DFT results

When monoclinic Ta3NbO10 (Cm) ((100) in-plane biaxial strain of +1.5%) is calculated with RPBE (remark: doubtful), the mean electron effective mass is 0.47 electron masses.